First-principles data

An O atom (bonded to 4 Zn; 3.52 Å from the defect) at interstitial H (charge -1; as a hydroxyl; nearest metals Zn at 2.2 Å, Zn at 2.3 Å, Zn at 2.4 Å, Zn at 2.4 Å and Zn at 2.5 Å) in amorphous indium zinc oxide with an atomic In:Zn ratio of 1:5 was studied in HSE06 on r2SCAN geometries (remark: such values missed their lab check; a learned potential made the glass; metals trap two of the electrons, and in HSE06 such forms are almost never as stable as charge +1; includes a lasting rearrangement of the glass), where its ¹⁷O quadrupolar coupling constant C_Q equals 2.28 MHz.
An O atom (bonded to 1 In and 3 Zn; 3.44 Å from the defect) at an O vacancy (charge 0; the missing O was bonded to 2 In and 1 Ga; nearest metals In at 1.6 Å, Ga at 1.7 Å, In at 2.4 Å, Zn at 3.3 Å and In at 3.6 Å) in a-InGaZnO (In:Ga:Zn = 5:1:6) was studied in LAK on r2SCAN geometries (remark: such values missed their lab check; a learned potential made the glass; it may ionize in a larger cell), where its ¹⁷O quadrupolar coupling constant C_Q equals -3.14 MHz.
An O atom (bonded to 3 In; 3.56 Å from the defect) at an O vacancy with one H 3.6 Å away (charge -1; as H on metal; the missing O was bonded to 3 In and 1 Zn; the metals nearest to the vacant site are In at 1.7 Å, In at 2.0 Å, In at 2.3 Å, In at 3.5 Å and In at 3.9 Å) in a-InGaZnO (In:Ga:Zn = 10:1:1) was studied in HSE06 on r2SCAN geometries (remark: such values missed their lab check; a learned potential made the glass; it may ionize in a larger cell; metals trap two of the electrons, and in HSE06 such forms are almost never as stable as charge +1), where its ¹⁷O quadrupolar coupling constant C_Q equals -5.31 MHz.
An O atom (bonded to 3 Ga; 2.77 Å from the defect) at an O vacancy holding one H (charge -1; as H on metal; the missing O was bonded to 1 In and 2 Ga; nearest metals Ga at 1.7 Å, In at 1.9 Å, Ga at 2.1 Å, Ga at 3.1 Å and Ga at 3.6 Å) in amorphous In-Ga oxide (In:Ga = 1:5) was studied in LAK on r2SCAN geometries (remark: such values missed their lab check; a learned potential made the glass; metals trap two of the electrons, and in HSE06 such forms are almost never as stable as charge +1), where its ¹⁷O quadrupolar coupling constant C_Q equals 5.77 MHz.
Within HSE06 on r2SCAN geometries, an O atom (bonded to 3 Ga; 2.24 Å from the defect) at interstitial H (charge -1; as a hydroxyl; nearest metals Zn at 2.7 Å, Ga at 2.7 Å, Ga at 2.9 Å, In at 2.9 Å and Ga at 3.2 Å) in a-InGaZnO (In:Ga:Zn = 1:3:2) (remark: such values missed their lab check; a learned potential made the glass; metals trap two of the electrons, and in HSE06 such forms are almost never as stable as charge +1) is found to have a ¹⁷O quadrupolar coupling constant C_Q of -5.11 MHz.
Within HSE06 on r2SCAN geometries, an O atom (bonded to 4 Zn; 3.88 Å from the defect) at interstitial H (charge +1; as a hydroxyl; nearest metals Zn at 2.5 Å, Ga at 2.5 Å, Zn at 2.5 Å, Zn at 2.6 Å and Zn at 2.7 Å) in amorphous gallium zinc oxide with an atomic Ga:Zn ratio of 1:5 (remark: such values missed their lab check; a learned potential made the glass) is found to have a ¹⁷O quadrupolar coupling constant C_Q of -1.76 MHz.
An O atom (bonded to 2 In, 1 Ga and 1 Zn; 3.97 Å from the defect) at interstitial H (charge -1; as a hydroxyl; nearest metals Zn at 2.4 Å, In at 2.7 Å, In at 2.8 Å, In at 2.8 Å and Ga at 3.4 Å) in amorphous In-Ga-Zn oxide (In:Ga:Zn = 4:2:3) was studied in HSE06 on r2SCAN geometries (remark: such values missed their lab check; a learned potential made the glass; it may ionize in a larger cell; metals trap two of the electrons, and in HSE06 such forms are almost never as stable as charge +1; includes a lasting rearrangement of the glass), where its ¹⁷O quadrupolar coupling constant C_Q equals -3.45 MHz.
Within LAK on r2SCAN geometries, an O atom (bonded to 3 Ga; 2.92 Å from the defect) at interstitial H (charge +1; as a hydroxyl; nearest metals Ga at 2.4 Å, Ga at 2.5 Å, Ga at 3.0 Å, Ga at 3.1 Å and Ga at 3.2 Å) in am-Ga2O3 (remark: such values missed their lab check; a learned potential made the glass) is found to have a ¹⁷O quadrupolar coupling constant C_Q of 4.04 MHz.
An O atom (bonded to 3 In and 1 Ga; 2.98 Å from the defect) at interstitial H (charge -1; as H on metal; nearest metals Zn at 1.6 Å, Ga at 1.8 Å, In at 2.8 Å, In at 3.1 Å and In at 3.3 Å) in amorphous In-Ga-Zn oxide (In:Ga:Zn = 2:1:2) was studied in HSE06 on r2SCAN geometries (remark: such values missed their lab check; a learned potential made the glass; usually not the lowest form at this charge), where its ¹⁷O quadrupolar coupling constant C_Q equals 4.50 MHz.
An O atom (neighbours Ga at 1.93 Å (which has 4 O), Ga at 2.08 Å (4 O), In at 2.13 Å (6 O), In at 2.21 Å (6 O); 2.58 Å from the defect) at interstitial H (charge -1; as H on metal; nearest metals Ga at 1.6 Å, In at 2.8 Å, In at 3.1 Å, In at 3.3 Å and Ga at 3.3 Å) in a-InGaZnO (In:Ga:Zn = 4:1:1) was studied in HSE06 on r2SCAN geometries (remark: such values missed their lab check; a learned potential made the glass; usually not the lowest form at this charge), where its ¹⁷O quadrupolar coupling constant C_Q equals 1.91 MHz and its electric field gradient asymmetry parameter equals 0.13.
An O atom (bonded to 2 Ga and 1 Zn; 3.90 Å from the defect) at interstitial H (charge -1; as a hydroxyl; nearest metals Ga at 2.4 Å, Zn at 2.4 Å, Zn at 2.5 Å, Ga at 3.0 Å and Ga at 3.4 Å) in amorphous gallium zinc oxide with an atomic Ga:Zn ratio of 2:1 was studied in HSE06 on r2SCAN geometries (remark: such values missed their lab check; a learned potential made the glass; metals trap two of the electrons; includes a lasting rearrangement of the glass), where its ¹⁷O quadrupolar coupling constant C_Q equals 6.22 MHz.
Within DFT (r2SCAN), an O atom (bonded to 1 In and 3 Zn at 1.94 to 2.17 Å) in amorphous In-Zn oxide (In:Zn = 1:2) (defect-free, quenched sample 4) (remark: such values missed their lab check; a learned potential made the glass) is found to have a ¹⁷O quadrupolar coupling constant C_Q of 2.88 MHz and an electric field gradient asymmetry parameter of 0.61.
An O atom (bonded to 1 In and 2 Ga; 3.03 Å from the defect) at interstitial H (charge -1; as H on metal; nearest metals Ga at 1.7 Å, In at 1.9 Å, Ga at 3.1 Å, Ga at 3.2 Å and In at 3.2 Å) in amorphous indium gallium oxide with an atomic In:Ga ratio of 1:2 was studied in LAK on r2SCAN geometries (remark: such values missed their lab check; a learned potential made the glass; usually not the lowest form at this charge; includes a lasting rearrangement of the glass), where its ¹⁷O quadrupolar coupling constant C_Q equals 4.03 MHz.
Within DFT (r2SCAN), an O atom (bonded to 1 In, 1 Ga and 1 Zn; 2.99 Å from the defect) at an O vacancy holding one H (charge +1; as H on metal; the missing O was bonded to 2 In, 1 Ga and 1 Zn; nearest metals Ga at 2.1 Å, In at 2.2 Å, Zn at 2.3 Å, In at 2.9 Å and Ga at 3.5 Å) in a-InGaZnO (In:Ga:Zn = 2:3:1) (remark: such values missed their lab check; a learned potential made the glass) is found to have a ¹⁷O quadrupolar coupling constant C_Q of 4.22 MHz and an electric field gradient asymmetry parameter of 0.23.
An O atom (bonded to 4 In; 3.70 Å from the defect) at an O vacancy holding two H (charge 0; as two H on metals; the missing O was bonded to 3 In; nearest metals In at 2.0 Å, In at 2.1 Å, In at 2.2 Å, In at 3.3 Å and Zn at 3.3 Å) in amorphous indium zinc oxide with an atomic In:Zn ratio of 5:1 was studied in HSE06 on r2SCAN geometries (remark: such values missed their lab check; a learned potential made the glass), where its ¹⁷O quadrupolar coupling constant C_Q equals 2.16 MHz.
An O atom (bonded to 1 In and 3 Zn; 2.79 Å from the defect) at interstitial H (charge -1; as H on metal; nearest metals Zn at 1.7 Å, In at 2.0 Å, Zn at 2.8 Å, In at 3.3 Å and Zn at 3.4 Å) in a-InGaZnO (In:Ga:Zn = 1:1:4) was studied in DFT (r2SCAN) (remark: such values missed their lab check; a learned potential made the glass; usually not the lowest form at this charge; the sign means little, as η is near 1), where its ¹⁷O quadrupolar coupling constant C_Q equals 1.85 MHz and its electric field gradient asymmetry parameter equals 0.99.
Within DFT (r2SCAN), an O atom (bonded to 3 In and 1 Ga; 3.97 Å from the defect) at an O vacancy holding two H (charge 0; as two H on metals; the missing O was bonded to 2 In and 1 Ga; nearest metals Ga at 1.9 Å, In at 2.0 Å, In at 2.1 Å, In at 3.4 Å and In at 3.8 Å) in amorphous indium gallium oxide with an atomic In:Ga ratio of 2:1 (remark: such values missed their lab check; a learned potential made the glass; the structure isn't a minimum in HSE06; includes a lasting rearrangement of the glass) is found to have a ¹⁷O quadrupolar coupling constant C_Q of 2.50 MHz and an electric field gradient asymmetry parameter of 0.89.
An O atom (bonded to 2 In and 1 Ga; to 3 In and 1 Ga without the defect; 3.93 Å from the defect) at interstitial H (charge -1; as a hydroxyl; nearest metals Zn at 2.5 Å, In at 2.7 Å, Zn at 2.7 Å, Zn at 2.8 Å and In at 3.1 Å) in a-InGaZnO (In:Ga:Zn = 2:1:3) was studied in DFT (r2SCAN) (remark: such values missed their lab check; a learned potential made the glass; metals trap two of the electrons, and in HSE06 such forms are almost never as stable as charge +1; includes a lasting rearrangement of the glass), where its ¹⁷O quadrupolar coupling constant C_Q equals 4.52 MHz and its electric field gradient asymmetry parameter equals 0.04.
An O atom (bonded to 2 In and 2 Ga; to 2 In and 1 Ga without the defect; 3.44 Å from the defect) at interstitial H (charge +1; as a hydroxyl; nearest metals Zn at 2.3 Å, In at 2.6 Å, In at 2.6 Å, In at 2.6 Å and In at 3.0 Å) in a-InGaZnO (In:Ga:Zn = 3:1:1) was studied in HSE06 on r2SCAN geometries (remark: such values missed their lab check; a learned potential made the glass; the structure isn't a minimum in HSE06; includes a lasting rearrangement of the glass), where its ¹⁷O quadrupolar coupling constant C_Q equals -3.96 MHz.
An O atom (bonded to 2 Ga and 1 Zn; 2.86 Å from the defect) at an O vacancy holding one H (charge +1; as H on metal; the missing O was bonded to 1 Ga and 3 Zn; nearest metals Ga at 1.7 Å, Zn at 2.0 Å, Zn at 2.1 Å, Zn at 2.6 Å and Zn at 3.4 Å) in a-InGaZnO (In:Ga:Zn = 1:3:6) was studied in HSE06 on r2SCAN geometries (remark: such values missed their lab check; a learned potential made the glass), where its ¹⁷O quadrupolar coupling constant C_Q equals 4.39 MHz.
Within HSE06 on r2SCAN geometries, an O atom (bonded to 1 In and 2 Ga; 2.98 Å from the defect) at an O vacancy with one H 4.3 Å away (charge +1; as H on metal; the missing O was bonded to 2 In and 1 Ga; the metals nearest to the vacant site are Ga at 1.9 Å, In at 2.4 Å, In at 2.9 Å, Zn at 3.3 Å and Zn at 4.0 Å) in low-density amorphous structure of InGaZnO4 at 4.75 grams per cubic centimetre (remark: such values missed their lab check; a learned potential made the glass) is found to have a ¹⁷O quadrupolar coupling constant C_Q of 4.93 MHz.
Within LAK on r2SCAN geometries, an O atom (bonded to 2 In, 1 Ga and 1 Zn; 2.48 Å from the defect) at an O vacancy with one H 2.3 Å away (charge -1; as H on metal; the missing O was bonded to 2 In and 2 Ga; the metals nearest to the vacant site are In at 1.8 Å, Ga at 2.2 Å, In at 2.4 Å, Ga at 2.4 Å and In at 2.8 Å) in a-InGaZnO (In:Ga:Zn = 3:2:1) (remark: such values missed their lab check; a learned potential made the glass; metals trap two of the electrons, and in HSE06 such forms are almost never as stable as charge +1) is found to have a ¹⁷O quadrupolar coupling constant C_Q of -3.11 MHz.
Within DFT (r2SCAN), an O atom (bonded to 3 Zn; 2.75 Å from the defect) at an O vacancy with one H 3.8 Å away (charge -1; as H on metal; the missing O was bonded to 2 Ga and 1 Zn; the metals nearest to the vacant site are Zn at 1.7 Å, Ga at 1.8 Å, Zn at 2.1 Å, Zn at 2.4 Å and Zn at 2.8 Å) in amorphous gallium zinc oxide with an atomic Ga:Zn ratio of 1:2 (remark: such values missed their lab check; a learned potential made the glass; metals trap two of the electrons, and in HSE06 such forms are almost never as stable as charge +1) is found to have a ¹⁷O quadrupolar coupling constant C_Q of 5.30 MHz and an electric field gradient asymmetry parameter of 0.38.
An O atom (bonded to 1 In and 2 Ga; 3.72 Å from the defect) at an O vacancy holding one H (charge +1; as H on metal; the missing O was bonded to 1 In and 3 Ga; nearest metals Ga at 1.9 Å, Ga at 2.1 Å, Ga at 2.5 Å, In at 2.5 Å and Ga at 3.2 Å) in a-InGaZnO (In:Ga:Zn = 1:4:1) was studied in DFT (r2SCAN) (remark: such values missed their lab check; a learned potential made the glass; the sign means little, as η is near 1), where its ¹⁷O quadrupolar coupling constant C_Q equals -6.00 MHz and its electric field gradient asymmetry parameter equals 0.91.